compound & space group & system & functional & remark & surface energy γ [J/m2] & measured \\
\hline
CoCu3 & Cmcm & (001) surface, 3.5 Å film & MEAM (force field) & - & 1.46 & - \\
Ti2MoAl & Fm-3m & (110) surface, 8.9 Å film & EAM (force field) & - & 1.36 & - \\
Bi$_{4}$S$_{3}$Te$_{3}$ (010) surface & Cm & 4.2 Å thin film & RPBE+D3 & doubtful: it includes the strain energy of another functional's geometry & 0.34 & - \\
C$_{2}$CrNb (11$\bar{2}$0) surface & P$\bar{6}$m2 & 5.8 Å thin film & DFT (r2SCAN) & doubtful & 2.76 & - \\
anatase HfO$_{2}$ (001) surface & I4$_{1}$/amd & 5.2 Å thin film & SevenNet-0 (machine-learned potential) & - & 1.22 & - \\
stishovite (SiO2) & P42/mnm & (001) surface, 4.0 Å film & SevenNet-0 (machine-learned potential) & - & 2.68 & SiO2 (amorphous): mean surface energy = 0.27 J/m² (surface enthalpy) \\
AlLuMgY (110) surface & F$\bar{4}$3m & 10.2 Å thin film & DFT (PBEsol) & - & 1.22 & - \\
CuLiNbZr (010) surface & Pmm2 & 6.5 Å thin film & DFT (LDA) & doubtful: it includes the strain energy of another functional's geometry & 1.77 & - \\
orthorhombic PdSe$_{2}$ (100) surface & - & 15.8 Å thin film & DFT (LDA) & doubtful: it includes the strain energy of another functional's geometry & 0.65 & - \\
In3Al2AsSb4 & R3m & (11-20) surface, 6.7 Å film & PBE+D3(BJ) & doubtful: it includes the strain energy of another functional's geometry & 0.59 & - \\
Ca2AgZn & Amm2 & (010) surface, 4.0 Å film & DFT (PBE) & doubtful: it includes the strain energy of another functional's geometry & 0.86 & - \\
MgCd2Te3 & Imm2 & (010) surface, 13.7 Å film & PET-OMAD-S (machine-learned potential) & - & 0.25 & - \\
α-Ta2C & P-3m1 & (10-10) surface, 10.7 Å film & rev-vdW-DF2 & doubtful: it includes the strain energy of another functional's geometry & 4.03 & - \\
Ba2PtAuAs2 & P-6m2 & (11-20) surface, 4.4 Å film & DFT (PBEsol) & - & 0.71 & - \\
alpha-MoSi$_{2}$ (001) surface & - & 7.8 Å thin film & DFT (PBE) & doubtful: it includes the strain energy of another functional's geometry & 2.30 & - \\
3C-Ag (001) surface & - & 12.0 Å thin film & PET-OMAD-S (machine-learned potential) & - & 1.16 & Ag (Fm-3m): mean surface energy = 1.13 J/m² \\